compound, space group, case, functional, remark, result
trigonal ordered Hf0.5Zr0.5S0.5Se1.5, "P3m1, No. 156", "Se_S^0, under +0.75% of biaxial strain in the (0001) plane, 24-atom cell, from the pure elements", DFT (PBE), doubtful: it includes the strain energy of another functional's geometry, defect formation enthalpy ΔHf 0.43 eV
hexagonal TaMoS2Te2, "P-6m2, No. 187", "Sb_Mo, 1 in 4", PBE+D3(BJ), -, lattice constant a 3.438 Å; unit-cell edge length c 12.80 Å; avg. dopant–NN distance (6 neighbors) 2.622 Å; per-atom volume change ΔV/V0 6.042 %
zinc-blende aluminium phosphide, "F-43m, No. 216", "Al_P^0, 32-atom cell", DFT (PBEsol), doubtful, net μ_spin per cell 2 μB
W2Co2BP, Pmn21, "(010) surface, 5.8 Å film", PW91, -, computed energy band gap 0.00 eV
3R-tungsten disulphide, -, "two-dimensional crystal, 5 layers", DFT-LDA, doubtful, electron affinity 4.47 eV
rhombohedral molybdenum(IV) sulfide, -, "two-dimensional crystal, 2 layers", PET-MAD-S 1.6+D3(BJ) (machine-learned potential), -, energy of cleavage 0.49 J m⁻²
(110)-oriented cubic boron phosphide surface, -, 6.4 Å film, DFT (PBEsol), -, valence band maximum below the vacuum level 5.77 eV
(11-20)-oriented rhombohedral Ti2CN surface, "R-3m, No. 166", 7.5 Å film, WC, -, DOS within ~0.2 eV of EF 0.335 states/eV per atom
rhombohedral ordered Mg0.5Zn0.5Si0.5Ge0.5O3, "R3, No. 146", "Cd_Mg, 1 in 4", PBE0@PBE, -, computed largest spacing between adjacent energy levels near the Fermi level 5.514 eV; computed E_LUMO − E_HOMO 5.514 eV
trigonal ordered Sc0.5Ga0.25Al0.25N, "P3m1, No. 156", "N_i^0, 32-atom cell", DFT (PBEsol), -, largest displacement magnitude among host-lattice atoms 0.240 Å
(111)-oriented L12 PdPt3 surface, -, 4.6 Å film, DFT (PBE), -, avg. NN distance rNN 2.761 Å; film thickness (nucleus to nucleus) 2.643 Å; shortest interatomic distance d_min 2.746 Å
In3GaSe4, Pm, "sheet, 2 layers", r²SCAN+D4, -, harmonic average of the effective mass of holes over crystal directions 2.400 mₑ